First-principles data

When In3MgSr2 in Cm is calculated with PBEsol, the bulk modulus is 37 GPa. When Mg3Zr2 in R-3m is calculated with LDA, the lowest optical phonon at the zone centre (negative if imaginary) is 57.47 cm⁻¹. We ran PBEsol on MgS2 in Pnnm and found that its calculated smallest direct gap is 1.842 eV. When AsIn2PSe8 in P1 is calculated with r2SCAN+D3(BJ), the calculated band gap is 1.0 eV. When rutile-type iridium(IV) oxide (under +1.12% shear between [100] and [001]) is calculated with r2SCAN, the lowest optical phonon at the zone centre (negative if imaginary) is 179.2 cm⁻¹. When Ca3F3N in Pm-3m is calculated with r2SCAN+D3(BJ), the mean electron effective mass is 0.49 m_e. We ran TASK on half-Heusler AsCoZr and found that its calculated smallest direct gap is 2.345 eV. We ran r2SCAN on GaAlO3 in R3c (remark: without LO-TO splitting) and found that its highest zone-center phonon frequency is 731 cm-1. We ran HSE06 on N3PSc4 in Pm-3m and found that its bulk modulus is 163 GPa. We ran OFR2 on Si3Sn in Pmmn (-1.5% biaxial strain parallel to (010)) and found that its energy relative to the unstrained cell is 6.028 meV/atom and its mean in-plane stress, positive in tension is -2.591 GPa. When Mg2Cd3S4Se in Imm2 (on the lattice of Mg2Zn3S4Se) is calculated with DD-r2SCANH, the calculated band gap is 3.8 eV. We ran PBEsol on Ag2Ni2Zn in I4/mmm and found that its elastic constant C33 is 172.2 GPa, its elastic constant C44 is 83.48 GPa, its Poisson's ratio (Hill average) is 0.349, its longitudinal speed of sound in a polycrystal is 4.705 km/s, its transverse speed of sound in a polycrystal is 2.263 km/s and its elastic Debye temperature is 319.9 K.